Task: estimate the HSE06 hybrid DFT result for a Si dangling bond (backed by three Si, a centre of the Pb family) near the interface of SiO2/Si(110) (1.0 Å into the Si from interface 1, Fermi level at the VBM of Si, against H2 molecules) (remark: one site in one model; not checked against measurements).
Answer: formation energy from the H-passivated site (charge +1) 1.10 eV, formation energy from the H-passivated site (charge 0) 1.18 eV and formation energy from the H-passivated site (charge -1) 2.10 eV

Task: estimate the HSE06 hybrid DFT result for a C dangling bond (backed by three Si) near the interface of SiO2 on 4H-SiC(1-100) (0.4 Å into the 4H-SiC from interface 1, Fermi level at the VBM of 4H-SiC, against H2 molecules) (remark: one site in one model; not checked against measurements).
Answer: formation energy from the H-passivated site (charge +1) 2.61 eV, formation energy from the H-passivated site (charge 0) 2.26 eV and formation energy from the H-passivated site (charge -1) 4.05 eV